DFT results

| Formula | Case | Theory | Remark | G_ads (harmonic), 10 Pa, 200 °C [eV] | G_ads (harmonic), 10 Pa, 300 °C [eV] | G_ads (harmonic), 10 Pa, 400 °C [eV] |
|---|---|---|---|---|---|---|
| AlH₂(hfac)(ads) on Ru(0001) | hfac: hexafluoroacetylacetonate | RPBE//rev-vdW-DF2 | the same calculation in rev-vdW-DF2 missed its lab check on binding energies; some starts fell apart, so it may be short-lived | 0.15 | 0.46 | 0.77 |